With PBEsol ΔSCF on r2SCAN+rVV10 geometries, we obtain for a surface W atom (bonded to H and 10 W, and to N of the adsorbate; 0.1 Å above the adsorbate-free surface's top heavy atom) beside the adsorbed product of the step aniline → NHPh* + H* (aniline dissociates at a bond to H) on bare W(110) (coverage 0.88 per nm²) (remark: its lab check passed, but had no case like this; the product may have lower forms) a W 4f7/2 core-electron binding energy (CEBE) from E<sub>F</sub> on a scale anchored to one measured line of 31.41 eV and an E<sub>B</sub>(W 4f7/2) − E<sub>B</sub>(substrate W 4f7/2) of 0.02 eV.